{"compound": "CdNiF4", "space_group": "Cmmm", "method": "r2SCAN+U", "4d-projected electron count per Cd site in the occupied bands": 9.9, "centroid of the occupied Cd 4d PDOS (E_VBM = 0) [eV]": -5.62, "3d-projected electron count per Ni site in the occupied bands": 8.1, "centroid of the occupied Ni 3d PDOS (E_VBM = 0) [eV]": -1.78, "2p-projected electron count per F site in the occupied bands": 5.8, "centroid of the occupied F 2p PDOS (E_VBM = 0) [eV]": -2.96}